Computed values

formula & symmetry & case & theory & remark & total magnetization of the cell [μB] & largest local spin magnetic moment μ_spin [μB] \\
\hline
K2AlH5 & P4/mmm & Si substituting for Al, 1 in 4 & DFT-HSE06 & doubtful & 0.250 & 0.023 \\
In₄NAs₃ & P4̄m2, #115 & neutral In vacancy (V_In) (next to 2 N), 32 atoms/cell & DFT-r2SCAN & doubtful: the moment doesn't fit the electron count, so bands are partly filled on this k-mesh & 1.74 & 0.788 \\
TiSn₄S₅Se₅ & P3m1, #156 & Br on the Se site (Br_Se) (site 3 of 5), 1/15 substitution & r2SCAN+D3(BJ) & doubtful & 0.479 & 0.070 \\
InSb & P3m1 & Er substituting for In, 1 in 18 & DFT-PBEsol & doubtful & 2.566 & 2.556 \\